Computed values

compound & space group & case & theory & surface formation energy [J m⁻²] \\
\hline
thiospinel CuNi2S4(100) slab & - & non-spin-polarized & PBE & 0.50 \\
Ti3Pt5(100) slab & Ibam & - & r2SCAN & 2.12 \\
half-Heusler LuNiSb(100) slab & F-43m & non-spin-polarized & r²SCAN+rVV10 & 1.68 \\
Nb3Rh(100) slab & Pm-3n & - & r²SCAN+rVV10 & 2.95 \\
CeSi(010) slab & Cmcm & - & PBE & 0.78 \\
CsBa2Au5Sn(0001) slab & P3m1 & - & PBE & 0.25 \\
LaIrAs(112) slab & I41md & - & r²SCAN+rVV10 & 1.20 \\
CaLu2Cu3Si3(0001) slab & P-6m2 & a different cut & r2SCAN & 1.24 \\
LiCN(110) slab & Pnma & - & r²SCAN+rVV10 & 0.30 \\
GeF2(100) slab & P212121 & - & r²SCAN+rVV10 & 0.22 \\
LiCa(100) slab & Pm-3m & - & r²SCAN+rVV10 & 0.55 \\
Ba3Re2Os4P6(001) slab & I4/mmm & a different cut & r2SCAN & 1.03 \\
CaNi2Al4Si3(0001) slab & P-3m1 & non-spin-polarized & r2SCAN & 1.14 \\
ordered Cs0.5Na0.5Pd2As2(100) slab & Pmc21 & a different cut & r2SCAN & 0.38 \\
ThAuPb & F-43m & (100) surface & r2SCAN & 0.89 \\
AcRu2B2(110) slab & Fddd & - & r2SCAN & 1.63 \\
AcRh & Fm-3m & (311) surface & r²SCAN+rVV10 & 1.06 \\
ZrGa2(112) slab & I4/mmm & - & r2SCAN & 1.12 \\
Ag3Sb & Pmmn & (102) surface & r2SCAN & 0.56 \\
CrB-type NdPt(111) slab & - & - & r2SCAN & 1.00 \\
La4Lu(101) slab & I4/m & - & r²SCAN+rVV10 & 1.05 \\
CsNi2S2(001) slab & I4/mmm & - & PBE & 0.23 \\
LaScRu4(0001) slab & P-3m1 & a different cut & PBE & 1.22 \\
LaPdGe2(131) slab & Cmcm & - & r2SCAN & 0.94 \\
Ra3ScPo2S3(11-22) slab & P63/mcm & - & r²SCAN+rVV10 & 0.59 \\
Rh2TiAl(111) slab & Fm-3m & - & r2SCAN & 2.16 \\
CaThBi4(010) slab & Cmcm & - & r²SCAN+rVV10 & 0.63 \\
RbAu2Ge2 & Cmcm & (001) surface, another cut & PBE & 0.35 \\
La3PbO(111) slab & Pm-3m & - & r2SCAN & 0.88 \\
BaPtP(111) slab & P213 & - & r2SCAN & 0.82 \\
Th2Ir(21-30) slab & P6/mmm & - & r²SCAN+rVV10 & 1.01 \\
MgAu8(2-1-11) slab & P-31m & - & r2SCAN & 0.87 \\